Crystal & Space group & System & Functional & Result \\
\hline
Ra2Sn & Fm-3m, No. 225 & 119Sn Mössbauer parameters & r2SCAN meta-GGA & isomer shift against CaSnO3 or SnO2 (Sn) 1.89 mm/s; quadrupole splitting (Sn) 0.00 mm/s \\
LaAlF6 & Fm-3m, No. 225 & - & r2SCAN meta-GGA & electron density of states mass 28 m_e; effective density of conduction states at 300 K 3.8e+21 per cm³; distance to the next conduction band 0.12 eV; hole mass 6.2 m_e; hole density of states mass 24 m_e; effective density of valence states at 300 K 3e+21 per cm³ \\